Fe6GaGe [P4/mmm] | SevenNet-0 (machine-learned potential) | elastic constant C44: 82.70 GPa | Poisson's ratio (Hill average): 0.355 | longitudinal speed of sound in a polycrystal: 5.577 km/s | transverse speed of sound in a polycrystal: 2.643 km/s | elastic Debye temperature: 385.2 K
PuCo3 [R-3m], (0001)-plane biaxial strain: +1% | r2SCAN meta-GGA | net magnetic moment: 1.96 μB per atom
Ti2Se3Te [P-6m2], uniaxial strain ε = +2.4% along [0001] | DFT-LDA | density of states within about 0.4 eV of the Fermi level: 0.670 states/eV per atom
ScBiFe2O6 [R3], FM state | rVV10+U | net magnetic moment: 1.00 μB per atom
Cr2AuSe4 [Fd-3m] | N12 | formation energy: -0.28 eV per atom
IrSn2 [Fm-3m] | PBEsol+SOC | density of states within about 0.2 eV of the Fermi level: 0.450 states/eV per atom | mean Fermi velocity: 6.477 10⁵ m/s
Ca2MnBr6 [R-3] | PBEsol+SOC | net magnetic moment: 0.56 μB per atom
TbPtC2 [Amm2], uniaxial strain ε = -1% along [100] | DFT (PBEsol) | volume: 13.4 Å³ per atom